Simulation summary

monoclinic ZrO2 [P21/c], Al on Zr's site next to N on O's site, in its lowest form at each charge
functional: DD-r²SCAN
remark: not checked against measurements
E(+2/+3) - E_VBM: 2.06 eV
∂(ε(+3/+2) − E_VBM)/∂P: -10 meV/GPa
pressure coefficient of EC − ε(+3/+2): 12 meV/GPa

rhombohedral BaO3Ti, palladium incorporated on the titanium sublattice
functional: r²SCAN with HSE06 band edges
remark: not converged with the cell's size; less sure for a partly filled d or f shell; a charge may not be stable; a lower state may be missing; the carriers may be the host's own; the host's gap is unsure
E(-4/-3) - E_VBM: 3.85 eV
E_CBM - E(-4/-3): 0.11 eV